Simulation summary

With r2SCAN+rVV10, we obtain for initially bare wurtzite ZnO(10-10), after adsorbing 4.5 HF per nm² (1.34 nm² cell) (remark: a rebuilt layer, which a real surface needn't reach) an avg. Bader partial charge, added H on 1 O of 0.64 e and a mean H-O bond length for added hydrogen bonded to 1 O of 0.990 angstrom.

With r2SCAN ΔSCF on r2SCAN+rVV10 geometries, we obtain for a surface O atom (bonded to H and Si, and to Hf of the adsorbate; 0.1 Å below the adsorbate-free surface's top heavy atom) beside the adsorbed product of the step O-Hf(NEtMe)3* + H → O-Hf(NEtMe)2* + HNEtMe (earlier: Hf(NEtMe)4 binds at O-H and loses NEtMe as HNEtMe) on hydroxylated α-cristobalite SiO2(101) (single silanols, 4.9 OH/nm²) (at a coverage of 0.61/nm²) (remark: its lab check passed, but had no case like this; the product may have lower forms) an initial-state contribution to the O 1s core-level shift relative to the substrate peak of 1.17 eV.